First-principles data

compound & space group & case & functional & remark & result \\
\hline
polar Pca2₁ phase of HfO$_2$ with 3.12 cat.% Ca and 6.25 cat.% Ta & - & zero stress, single Hf$_{29}$Ta$_2$CaO$_{64}$ SQS, single domain, axis 1 ∥ long axis, axis 3 ∥ P (fluorite reference) & HSE & not checked against measurements & C11 364 GPa; C22 412 GPa; C33 404 GPa; C23 131 GPa; C13 103 GPa; C12 139 GPa \\
the reaction CHCCHCHC* → CHCCH* + CHC* on N-terminated ε-TaN(10-11) & - & - & rev-vdW-DF2 & the barrier may be far too high, as the path may not begin at the reactant's lowest pose & magnitude of the imaginary frequency at the transition state in the rigid-slab approximation 250 1/cm; transition-state net Bader charge of the adsorbate -2.27 e; zero-point energy correction to the forward activation energy -0.11 eV \\
non-crystalline In-Zn oxide of metal composition In:Zn = 2:1 & - & O atom (bonded to 3 In and 1 Zn at 2.00 to 2.55 Å), no defects, quench #7 & LAK on r²SCAN geometries & such values missed their lab check; a learned potential made the glass & ¹⁷O QCC (C_Q) 2.68 MHz \\
elementary step CHCHCCH(O)CH$_2$CHCC* + * → CHCHCCHO* + CH$_2$CHCC* on Rh(100) & - & - & harmonic transition-state theory on rev-vdW-DF2 & this method missed its lab check on barriers & 200 °C forward rate constant, log10(k/s⁻¹) 8.0; 300 °C forward rate constant, log10(k/s⁻¹) 9.1; 400 °C forward rate constant, log10(k/s⁻¹) 9.9; base-10 logarithm of the per-site reverse rate constant in s⁻¹ at 300 °C and unit coverages -0.6 \\
Si$_2$Cl$_6$* → 2 SiCl$_3$* step on MoSi$_2$(112) (tetragonal, Si-terminated) at an O precoverage of 9.7 atoms per nm² & - & cell cross-section 1.24 nm^2 & RPBE//rev-vdW-DF2 & the surface itself rearranges; counts from the reactant's rearranged layer; the top may be too high, as its layer is in a higher form than the reactant's; the search may have missed a lower arrangement of the layer; may include a further rebuilding of the surface; a lower path may have been missed; only an estimate, as no saddle converged & transition-state energy referenced to the vapor-phase reactant 3.06 eV \\
the reactant complex of the gas-phase protolysis PtF6 + (CH3)3CNH2 → Pt((CH3)3CNH)F5 + HF & - & triplet & ωB97X-D3(BJ) & - & r(H–F) for the bond made in the reaction 1.55 Å; H-F Mayer bond order (bond formed by the reaction) 0.15 \\
V_O + S near the interface of a-HfO$_2$ on a-In$_2$O$_3$ & - & 5.4 Å into the a-HfO$_2$ from interface 1 & HSE & one site in one model; shallow levels aren't counted; the defect moves or rebonds away from this site; includes a wider rearrangement of the stack; a more oxidized form may be more stable; its depth differs with its charge & lowest-formation-energy charge state across the whole amorphous In$_2$O$_3$ band gap 6 e \\
luzonite Ga$_{0.75}$Al$_{0.25}$As & - & H dopant on an As site, ordered alloy, chemical potentials referenced to the elemental phases & r²SCAN with HSE06 band edges & not checked against measurements & defect formation enthalpy with the Fermi energy at midgap 3.41 eV; q minimizing the formation energy E$_f$(q) at E$_F$ = E$_g$/2 above the VBM 0.00 e \\
Ni$_2$Al$_3$ & P$\bar{3}$m1 & free-standing (11$\bar{2}$0) slab, 1.4 nm thick,, number of atomic layers: 7, T: 300 K, transport axis: [1$\bar{1}$00] & PBEsol on rescaled r²SCAN geometries & not checked against measurements & ballistic conductance per unit width 11.0 G₀/nm; ballistic conductance per unit cross-sectional area 0.607 ×10¹⁵ S/m²; ballistic conductance per unit area normalised by its bulk value 1.00; electrical conductivity normalized to the bulk value for the same constant relaxation time 0.687 \\
shorted capacitor of polar (Pca21) ZrO2 (001) on Ti-ended TiN(111) and under Mo(110) & - & 8 cation planes thick, rock-salt TiN and bcc Mo strained to fit the film, abrupt single-domain model, polarization counted from cubic fluorite, polarized toward the top interface & LDA on r²SCAN+rVV10 geometries & not checked against measurements & out-of-plane E-field in the film (negative if depolarizing) 3.0 MV/cm \\
aqueous species Ce(HO$_2$)(O$_2$)(H$_2$O)$_5$⁺ & - & roughly capped square antiprismatic, singlet, ligand bound by 3 O and 1 OH, protonated at coordinated O; ligand, in any protonation state: peroxide & ωB97M-V/SMD//B3LYP-D4 with 12 explicit outer waters & - & intrinsic atomic orbital charge summed over the explicit outer waters 0.32 e \\
amorphous-phase GeO$_2$ & - & one triplet O2 molecule, at one cell's bottleneck, in a ring of 11 Ge and 11 O atoms, centred 1.84 Å from the nearest atom of the undisturbed glass, closest contact O to O 2.43 Å & r²SCAN on r²SCAN+rVV10 geometries & not checked against measurements; a learned potential made the glass; the search can miss sites where the gas takes an electron or reacts; the barrier is only a lower bound for its path & energy barrier for permeation from the gas phase to the highest saddle point on the most favourable path through the glass 1.28 eV; bottleneck energy of the easiest diffusion path through the glass, relative to the most stable site 1.33 eV \\
clean GaAs(110) surface & - & surface As atom (bonded to 3 Ga, and to Ru of the adsorbate; 0.1 Å below the adsorbate-free surface's top heavy atom) beside intact adsorbed RuO4, θ = 0.74 nm⁻² & PBEsol ΔSCF on r²SCAN+rVV10 geometries & its lab check passed, but had no case like this; partly dissociated, with a bond stretched by over 18%; its calibration, in a metal, may not carry over; a bond of the surface opens & As 3d5/2 BE (vs. E$_{vac}$ of the adsorbate-free surface, one-point calibration to experiment) 46.21 eV \\
amorphous SiO$_2$ with a surface concentration of 1.4 free –OH sites/nm² & - & etch step (*O)3Si(OH) + HF(g) + HF(g) → (*O)3SiF + HF(g) + H2O(g) (HF replacing OH, with a second HF as the proton's relay), Si site with initial Si-O bond lengths of 1.62, 1.64, 1.64 and 1.66 Å, cleavage of the 1.62 Å bond, 1.45 nm² surface cell & HSE06-D3(BJ)//r²SCAN+rVV10 with a ωB97M-V cluster correction & r2SCAN+rVV10 missed its lab check on barriers; one patch of a glass that a learned potential made; one site of one small amorphous model; other bonds change too; the surface is metastable, as it has a lower form & activation energy E$_a$ with respect to the adsorbed reactant state 1.04 eV \\
SiH2OC(CF3)(CHC(CF3)(O)) adsorbed on Ir(100) & - & - & rev-vdW-DF2 & - & Bader net charge Q$_{ads}$ -0.27 e; work function change upon adsorption at one adsorbate per 1.86 nm² 0.07 eV; highest unscaled harmonic adsorbate frequency ω$_{max}$ 2967 1/cm \\
hydroxylated monoclinic ZrO2(-111), with 4.5 bridging OH per nm² & - & C atom (in C10H31N5Ta; bonded to 3 H and N; one of 10 alike) of reacted Ta(NMe2)5 (turned into C10H31N5Ta (with H from the slab, on O)), coverage 0.75 per nm² & r²SCAN on r²SCAN+rVV10 geometries & other products may be lower & C Bader charge (ground state) 0.41 e; final-state Bader charge of C, including the core-hole charge -0.73 e; Bader electron gain ΔN of the adsorbate in response to core ionization (overestimates the transferred charge) 0.09; range of initial-state C 1s core-level shifts among like atoms (max − min) 0.33 eV \\
clean amorphous Al$_2$O$_3$ & - & surface Al atom (bonded to 3 O, and to Cl of the adsorbate; 0.2 Å below the adsorbate-free surface's top heavy atom) beside intact adsorbed BCl3, θ = 0.90 nm⁻² & r²SCAN+rVV10 & one small patch, and a learned potential made the glass; at best metastable, as a reacted form is lower; a bond of the surface opens & shortest Al–O bond length 1.68 Å; d$_{max}$(Al–O) 1.79 Å; r(Al_surf–Cl_ads) 2.42 Å \\
Nb–O bond cleavage in NbO(OH)2-ONbO(OH)2 (a cluster model of Nb2O5) by H2O2 in aqueous solution with the reagent's O–O bond left intact & - & explicit solvation by 3 further H2O, 1 mol dm⁻³ etchant, mechanism in which the metal first coordinates the new ligand & ωB97M-V/C-PCM//B3LYP-D4 & this method missed its lab check; includes the metal's uptake of water; the metal may hold too few waters; forms with a further bridge, which can be much lower, were left out & relative Gibbs energy of IM3 (bond unbroken, new non-aqua ligand on the metal center, separated reactants = 0, 25 °C) -80.0 kJ mol⁻¹; Gibbs free energy of the product complex relative to the separated reactants at 25 °C -50.3 kJ mol⁻¹ \\
wurtzite BeO with Mg on 4.17% of the cation sites & - & stress-free, one quasi-random Be46Mg2O48 cell, lowest unconstrained path found for polarization reversal in 48 formula units & HSE06 on r²SCAN+rVV10 geometries & not checked against measurements & ferroelectric switching barrier 46.0 meV per formula unit \\
clean anatase TiO$_2$(101) surface & - & ordered monolayer of the sulfonic acid C4H10O3S (R-SO3H → RSO3* + H*, R = butyl, H* on a surface anion), 2.58 molecules/nm², 1 per cell & rev-vdW-DF2 & this kind of calculation missed its lab check; such tilts were far too large & chain tilt with respect to the substrate normal 79 degrees \\
a-In–Ga–Zn–O with cation ratio In:Ga:Zn = 3:1:2 & - & O atom (neighbours Ga at 1.88 Å (which has 5 O), Zn at 2.07 Å (5 O), In at 2.08 Å (5 O), Zn at 2.27 Å (5 O); 3.16 Å from the defect) at an O vacancy (charge +2; the missing O was bonded to 3 In; nearest metals In at 2.5 Å, In at 2.6 Å, In at 3.0 Å, Zn at 3.2 Å and Zn at 3.4 Å) & HSE06 ΔSCF on r²SCAN geometries & not checked against measurements; a learned potential made the glass; without the cell's charged background, about 0.2 eV higher per unit of positive charge & O 1s BE shift vs. mean O BE of the defect-free film 0.09 eV \\
Sn_Si substitutional defect at the coincidence-site-lattice interface of Si-terminated CoSi$_2$(111) with β-phase Si$_3$N$_4$(0001) & - & Γ = 1/0.49 atoms/nm², 4:1 interface supercell, twisted by 0°, Si$_3$N$_4$ lattice strained -1.2% and -1.2% & RPBE & the same calculation in r2SCAN missed its lab check; an idealized interface, with no sites tried inside the Si3N4; depends on the coverage, as the cell is narrow; the fracture surfaces are metastable & Rice-Wang change in work of separation per solute atom, solute on the CoSi$_2$ fracture surface (negative if embrittling) -1.64 eV \\
amorphous Ga-Zn oxide (Ga:Zn = 2:1) & - & Zn atom (bonded to 4 O; 3.93 Å from the defect) at interstitial H (charge +1; as a hydroxyl; nearest metals Ga at 2.3 Å, Zn at 2.6 Å, Zn at 2.6 Å, Ga at 3.0 Å and Zn at 3.3 Å) & r²SCAN & not checked against measurements; a learned potential made the glass; without the cell's charged background, about 0.2 eV higher per unit of positive charge; with the core hole its sign may differ & initial-state Zn 1s core-level binding energy shift relative to the Zn average in the defect-free film -0.17 eV; Zn 1s binding energy shift without final-state effects, relative to the same atom in the absence of the defect 0.00 eV \\
an extra Sr atom in hydrogenated amorphous silicon carbide (SiC:H) with 42% H & - & charge +2, Fermi level at mid-gap, mean over cells' lowest sites & HSE06 on r²SCAN geometries & not checked against measurements; the glass is a bond-switching model & solution energy referenced to the isolated Sr atom -0.70 eV \\